DFT results

With DFT (r2SCAN), we obtain for Be2Ge2AsP3 in C2 a band centre from the valence band top (filled shells, As 4p) of -3.10 eV, an electrons per atom (filled shells, P 3p) of 3.6 and a band centre from the valence band top (filled shells, P 3p) of -3.41 eV.